DFT results

At the r2SCAN+rVV10 level, an antiparallel bilayer of boron phosphide in Ab Ac stacking (stacking notation starts at the bottom, capitals mark anions) (remark: not checked against measurements) shows an energy relative to Ab Ba stacking of -5.72 meV per unit cell and an interlayer gap Δz between the interfacial atomic planes of 3.964 angstrom.